DFT results

At the r²SCAN+rVV10 level, vacancy-compensated Y-doped Pca2₁ HfO₂, Y on 12.5% of cation sites and vacancies on 3.12% of O sites ((111)-oriented film at 0% biaxial strain, single Hf₂₈Y₄O₆₂ special quasirandom structure) shows an effective CN of Y of 6.8, a mean bond length of yttrium atoms of 2.286 Å, an effective CN of Hf of 6.5, a mean bond length of hafnium atoms of 2.125 Å, an effective CN of O of 3.4 and a mean bond length of oxygen atoms of 2.138 Å. According to r²SCAN+rVV10, polar orthorhombic (Pca21) Hf0.5Zr0.5O2 with Y on 6.25% of the cation sites and compensating vacancies on 1.56% of the O sites ((001) film at -1% biaxial strain, one quasi-random Hf15Zr15Y2O63 cell) has an effective CN of Y of 6.4, a mean bond length of yttrium atoms of 2.248 Å, an effective CN of Hf of 6.7, a mean bond length of hafnium atoms of 2.124 Å, an effective CN of Zr of 6.6 and a mean bond length of zirconium atoms of 2.134 Å. According to r²SCAN+rVV10, vacancy-compensated Y-doped Pca2₁ HfO₂, Y on 6.25% of cation sites and vacancies on 1.56% of O sites ((001)-oriented film at +2% biaxial strain, single Hf₃₀Y₂O₆₃ special quasirandom structure) has an effective CN of Y of 6.3, a mean bond length of yttrium atoms of 2.273 Å, an effective CN of Hf of 6.5, a mean bond length of hafnium atoms of 2.140 Å, an effective CN of O of 3.3 and a mean bond length of oxygen atoms of 2.145 Å. At the r²SCAN+rVV10 level, monoclinic (P21/c) ZrO2 with Y on 6.25% of the cation sites, Ge on 3.12% of the cation sites and compensating vacancies on 1.56% of the O sites (stress-free, one quasi-random Zr29Y2GeO63 cell) shows an effective CN of Y of 6.6, a mean bond length of yttrium atoms of 2.258 Å, an effective CN of Zr of 6.6, a mean bond length of zirconium atoms of 2.138 Å, an effective CN of Ge of 4.7 and a mean bond length of germanium atoms of 1.856 Å. At the r²SCAN+rVV10 level, an anatase TiO₂ supercell of 8 formula units with 2 Y substituting for Ti and 2 F for O (most stable ordering identified (P-1), optimized at zero stress) (remark: not checked against measurements; the anatase cell is partly reconstructed) shows an effective coordination number (ECN) of yttrium of 6.7, a maximum displacement of yttrium atoms from their ideal sites of 0.67 Å, a maximum displacement of oxygen atoms from their ideal sites of 1.06 Å and a maximum displacement of fluorine atoms from their ideal sites of 0.87 Å. At the r²SCAN+rVV10 level, ZrO₂:Y,Nb (6.25 and 6.25 cat%, respectively) in the monoclinic P21/c phase (εxx = εyy = -2% referred to the polar phase's (001) plane, this phase's own lowest-energy orientation, one SQS realization, Zr₂₈Y₂Nb₂O₆₄) shows an effective CN of Y of 6.7, a mean bond length of yttrium atoms of 2.231 Å, an effective CN of Zr of 6.6, a mean bond length of zirconium atoms of 2.124 Å, an effective CN of Nb of 6.3 and a mean bond length of niobium atoms of 2.027 Å.